Computed values

| formula | symmetry | case | functional | remark | result | experimental value |
|---|---|---|---|---|---|---|
| CaSnGe3O9 | C2 | - | MACE-MPA-0 (machine-learned potential) | - | volume 13 Å³/atom | - |
| Sr-Ca-Au compound SrCa2Au | P4mm | (110) face, 5.3 Å film | DFT-LDA | doubtful: it includes the strain energy of another functional's geometry | surface energy 0.7 J/m2 | - |
| Al4PAs3 | Amm2 | N substituting for P, 1 in 4 | HSE06@PBE | - | computed widest gap near the Fermi level 1.626 eV; computed gap between filled and empty levels 1.626 eV | - |
| Pt2Pd2Ni5 | C2/m | (100) surface, 15.6 Å film | HSE | - | net moment 0.7 μB/atom | - |
| corundum-type indium(III) oxide | R-3c | Si substitutional on O (Si_O), 1 in 18 | HSE | - | computed widest gap near the Fermi level 0.833 eV; computed gap between filled and empty levels 0.833 eV | undoped In2O3 (corundum (α), R-3c): optical gap 3.7 eV |
| La-Ru-In compound La3RuIn | P63/mmc | (10-10) face, 6.5 Å film | r²SCAN | - | density of states within about 0.2 eV of the Fermi level 0.990 states/eV per atom | - |
| CsCaI3 | R-3c | - | HSE | - | computed widest gap near the Fermi level 4.894 eV; computed gap between filled and empty levels 4.894 eV | - |
| strontium calcium indium arsenide Sr2CaIn2As4 | C2/m | - | HSE | doubtful: it includes the strain energy of another functional's geometry | energy of formation -0.9 eV/atom | - |
| francium thallium chloride FrTlCl3 | Fm-3m | - | GGA-PBEsol | - | volume 34 Å³/atom | - |
| lanthanum zinc nitride LaZn3N3 | P63/mmc | neutral Zn monovacancy (V_Zn) (3-fold site), 42-atom cell, from the pure elements | GGA-PBEsol | - | defect formation energy 3.4 eV | - |
| GeBi4Te7 | P-3m1 | Sb substitutional on Bi (Sb_Bi) (site 2 of 2), 1 in 12 | r2SCAN+rVV10 | - | substitution energy 0.3 eV | - |
| Te4O9 | R-3 | Pb substitutional on Te (Pb_Te) (6-fold site), 1 in 8 | r2SCAN+D3(BJ) | - | lattice constant a 9.445 Å; lattice constant c 14.41 Å; mean distance from the doped site to its 6 nearest neighbours 2.167 Å; change in volume per atom 2.243 % | - |
| triclinic copper tungstate | - | Y substitutional on W (Y_W), 1 in 4 | GGA-PBEsol | not the ground state; doubtful | substitution energy 1.1 eV | - |
| Na4Al2Sc2Te5Se3 | Cm | - | B3PW91 | - | computed band gap 1.2 eV | - |
| calcium indium antimonide Ca4InSb | P4/mmm | neutral In monovacancy (V_In), 24-atom cell | r²SCAN | - | mean outward shift of the defect site's first shell of neighbours 0.095 Å; largest shift of a host atom 0.103 Å | - |
| lanthanum bismuth ruthenium oxide LaBiRu2O6 | R3 | Pb substitutional on Bi (Pb_Bi), 1 in 4 | optB88-vdW | doubtful: the average over energy may be far from the value at the Fermi level itself, and can even change the other way | density of states within about 0.4 eV of the Fermi level 0.743 states/eV per atom | - |
| (100) SrCaMgAsSb surface | Cmc21 | 9.0 Å film | HSE | - | mean distance to the nearest neighbour 2.801 Å; distance between the film's outermost nuclei 6.833 Å; shortest distance between two atoms 2.591 Å | - |
| Sc3RuGa2AlZn2 | Amm2 | - | PET-MAD-S 1.6 (machine-learned potential) | - | energy of formation -0.6 eV/atom | - |
| calcium silver silicide Ca2AgSi3 | Fmmm | As substitutional on Si (As_Si) (site 2 of 2), 1 in 12 | HSE | - | substitution energy -0.3 eV | - |
| Hf2Zr2Nb3N7 | C2/m | (001) surface, 14.0 Å film | r2SCAN+SOC | - | density of states within about 0.2 eV of the Fermi level 0.335 states/eV per atom | - |
| ScAl2N3 | I-4m2 | Sn substituting for Al, 1 in 10 | optB88-vdW | doubtful | net spin moment of the cell 0.404 μB; largest spin moment on one atom 0.034 μB | - |
| Ti-Mo compound Ti2Mo3 | C2/m | (100) face, 6.3 Å film | GGA-PBEsol | - | surface energy 2.5 J/m2 | - |
| Sr2LaCoMnO7 | I4mm | F substituting for O (next to 1 Co and 1 Mn), 1 in 28 | r²SCAN | doubtful: the cells may be in different spin or electronic states, so their differences needn't come from the stated change | density of states within about 0.4 eV of the Fermi level 0.224 states/eV per atom; spin polarisation near the Fermi level -54.58 %; net spin moment of the cell 20.88 μB; largest spin moment on one atom 3.090 μB | - |
| La5P4S | I4/mmm | - | GGA-PBEsol | - | lowest optical phonon at the zone centre (negative if imaginary) 49.29 cm⁻¹ | - |